We ran DFT-r2SCAN on an O atom (bonded to 2 In and 1 Ga at 1.79 to 2.14 Å) in a-InGaO (In:Ga = 1:2) (sample 2, generated by quenching, no defect introduced) (remark: such values missed their lab check; a learned potential made the glass) and found that its ¹⁷O C_Q is 4.74 MHz and its quadrupole asymmetry parameter η is 0.28.
We ran DFT-r2SCAN on an O atom (of a hydroxyl; neighbours Ga at 1.95 Å (which has 4 O), In at 2.29 Å (6 O); H at 0.974 Å; 0.97 Å from the defect) at interstitial H (charge -1; as a hydroxyl; nearest metals Ga at 2.4 Å, In at 2.5 Å, Zn at 2.6 Å, In at 2.7 Å and Zn at 2.7 Å) in a-InGaZnO$_{4}$ model prepared by cooling at 270 K/ps (remark: such values missed their lab check; a learned potential made the glass; it may ionize in a larger cell; metals trap two of the electrons, and in HSE06 such forms are almost never as stable as charge +1; includes a lasting rearrangement of the glass) and found that its ¹⁷O C_Q is -5.88 MHz and its quadrupole asymmetry parameter η is 0.58.
When an O atom (bonded to 4 In; 2.54 Å from the defect) at an O vacancy (charge +2; the missing O was bonded to 3 In and 1 Zn; nearest metals In at 2.1 Å, In at 2.2 Å, Zn at 2.3 Å, In at 2.7 Å and Zn at 3.2 Å) in a-InZnO (In:Zn = 2:1) is calculated with LAK on r2SCAN geometries (remark: such values missed their lab check; a learned potential made the glass; includes a lasting rearrangement of the glass), the ¹⁷O C_Q is -2.31 MHz.
When an O atom (bonded to 1 In and 3 Zn; 2.83 Å from the defect) at an O vacancy (charge 0; the missing O was bonded to 1 In, 1 Ga and 1 Zn; nearest metals Ga at 1.5 Å, In at 1.7 Å, Zn at 2.3 Å, In at 3.2 Å and Zn at 3.4 Å) in amorphous mixed oxide of indium, gallium and zinc in the atomic proportions 4:2:3 is calculated with HSE06 on r2SCAN geometries (remark: such values missed their lab check; a learned potential made the glass), the ¹⁷O C_Q is -1.74 MHz.
We ran DFT-r2SCAN on an O atom (bonded to 3 Ga; 3.47 Å from the defect) at an O vacancy (charge +2; the missing O was bonded to 3 Ga; nearest metals Ga at 1.7 Å, Ga at 2.1 Å, Ga at 2.2 Å, Ga at 2.4 Å and Ga at 3.2 Å) in amorphous In-Ga oxide (In:Ga = 1:5) (remark: such values missed their lab check; a learned potential made the glass) and found that its ¹⁷O C_Q is 4.83 MHz and its quadrupole asymmetry parameter η is 0.79.
When an O atom (bonded to 4 In; 2.48 Å from the defect) at an O vacancy (charge +2; the missing O was bonded to 4 In; nearest metals In at 2.0 Å, In at 2.2 Å, In at 2.3 Å, In at 3.0 Å and Ga at 3.2 Å) in amorphous In-Ga oxide (In:Ga = 3:1) is calculated with LAK on r2SCAN geometries (remark: such values missed their lab check; a learned potential made the glass), the ¹⁷O C_Q is -2.87 MHz.
We ran LAK on r2SCAN geometries on an O atom (bonded to 1 Ga and 3 Zn; 3.02 Å from the defect) at an O vacancy holding one H (charge +1; as H on metal; the missing O was bonded to 1 In and 2 Zn; nearest metals Zn at 1.8 Å, In at 2.0 Å, Zn at 2.8 Å, Zn at 2.9 Å and Zn at 3.0 Å) in amorphous In-Ga-Zn oxide (In:Ga:Zn = 1:1:2) (remark: such values missed their lab check; a learned potential made the glass) and found that its ¹⁷O C_Q is 3.32 MHz.
We ran LAK on r2SCAN geometries on an O atom (bonded to 1 In, 1 Ga and 1 Zn; 3.36 Å from the defect) at interstitial H (charge -1; as H on metal; nearest metals Zn at 1.8 Å, In at 1.8 Å, Ga at 2.6 Å, Zn at 2.9 Å and Zn at 3.0 Å) in amorphous In-Ga-Zn oxide (In:Ga:Zn = 1:3:2) (remark: such values missed their lab check; a learned potential made the glass; usually not the lowest form at this charge) and found that its ¹⁷O C_Q is 5.27 MHz.